{"formula": "γ-Cu2O7V2", "case": "absolute temperature 300 K", "xc": "r²SCAN", "frequency below which phonons contribute 50% of κ_L [cm^-1]": 49, "frequency below which phonons contribute 90% of κ_L [cm^-1]": 225}
{"formula": "MnO7Sr3Ti", "sg": "#107", "case": "absolute temperature 300 K", "xc": "r2SCAN+U", "frequency below which phonons contribute 50% of κ_L [cm^-1]": 85, "frequency below which phonons contribute 90% of κ_L [cm^-1]": 362}
{"formula": "ordered Sr0.8Ca0.2F2", "sg": "#87", "case": "absolute temperature 600 K", "xc": "r²SCAN", "frequency below which phonons contribute 50% of κ_L [cm^-1]": 62, "frequency below which phonons contribute 90% of κ_L [cm^-1]": 203}
{"formula": "CSi7", "sg": "#215", "case": "absolute temperature 300 K", "xc": "r²SCAN", "frequency below which phonons contribute 50% of κ_L [cm^-1]": 114, "frequency below which phonons contribute 90% of κ_L [cm^-1]": 211}
{"formula": "CaLaAl3O7", "sg": "Cmm2", "case": "at 300 K", "xc": "r²SCAN", "frequency below which phonons contribute 50% of κ_L [cm^-1]": 75, "frequency below which phonons contribute 90% of κ_L [cm^-1]": 411}
{"formula": "As3Ba2Zn2", "sg": "#12", "case": "absolute temperature 300 K", "xc": "r2SCAN+rVV10", "frequency below which phonons contribute 50% of κ_L [cm^-1]": 36, "frequency below which phonons contribute 90% of κ_L [cm^-1]": 96}
{"formula": "CsErS2", "sg": "#166", "case": "absolute temperature 300 K", "xc": "r2SCAN+rVV10", "frequency below which phonons contribute 50% of κ_L [cm^-1]": 50, "frequency below which phonons contribute 90% of κ_L [cm^-1]": 107}
{"formula": "K5Pr4Si4O16F", "sg": "I-4", "case": "at 600 K", "xc": "r²SCAN", "frequency below which phonons contribute 50% of κ_L [cm^-1]": 53, "frequency below which phonons contribute 90% of κ_L [cm^-1]": 150}
{"formula": "Ca6HfS8", "sg": "#225", "case": "absolute temperature 300 K", "xc": "r²SCAN", "frequency below which phonons contribute 50% of κ_L [cm^-1]": 60, "frequency below which phonons contribute 90% of κ_L [cm^-1]": 181}
{"formula": "trirutile O6Ta2V", "case": "absolute temperature 300 K", "xc": "r2SCAN+U", "frequency below which phonons contribute 50% of κ_L [cm^-1]": 77, "frequency below which phonons contribute 90% of κ_L [cm^-1]": 250}
{"formula": "CuTaO3F", "sg": "P-1", "case": "at 300 K", "xc": "r²SCAN", "frequency below which phonons contribute 50% of κ_L [cm^-1]": 55, "frequency below which phonons contribute 90% of κ_L [cm^-1]": 212}
{"formula": "SnTeSe4", "sg": "P2/m", "case": "at 600 K", "xc": "r2SCAN+rVV10", "frequency below which phonons contribute 50% of κ_L [cm^-1]": 35, "frequency below which phonons contribute 90% of κ_L [cm^-1]": 100}
{"formula": "La3ONS2", "sg": "C2/m", "case": "at 300 K", "xc": "r²SCAN", "frequency below which phonons contribute 50% of κ_L [cm^-1]": 51, "frequency below which phonons contribute 90% of κ_L [cm^-1]": 113}
{"formula": "MnIn4SnS8", "sg": "R3m", "case": "at 300 K", "xc": "r²SCAN", "frequency below which phonons contribute 50% of κ_L [cm^-1]": 33, "frequency below which phonons contribute 90% of κ_L [cm^-1]": 93}
{"formula": "Cu2S2SiTe2Zn", "sg": "#5", "case": "absolute temperature 600 K", "xc": "r²SCAN", "frequency below which phonons contribute 50% of κ_L [cm^-1]": 35, "frequency below which phonons contribute 90% of κ_L [cm^-1]": 56}
{"formula": "Ag2AlGaO4", "sg": "#164", "case": "absolute temperature 300 K", "xc": "r²SCAN", "frequency below which phonons contribute 50% of κ_L [cm^-1]": 107, "frequency below which phonons contribute 90% of κ_L [cm^-1]": 301}